Computed values

Calculations on a (110)-oriented cubic ZrCu₂Zn surface (space group Fm3̄m, #225) (10.8 Å film) with HSE12s yield a WF of 3.9 eV.
With DFT (LDA), we obtain for a (0001)-oriented rhombohedral V₄Mo₃ surface (space group R3̄m, #166) (6.2 Å film) a WF of 3.5 eV.
With DFT (PBEsol), we obtain for a thin (100)-oriented layer of CuGa₂AsTe₂ (about 10 Å thick (on the ordered crystal's own axes)) a WF of 4.1 eV.
With HSEsol+SOC, we obtain for a (110)-oriented tetragonal WRu₂Si surface (space group P4/mmm, #123) (6.0 Å film) a WF of 4.9 eV.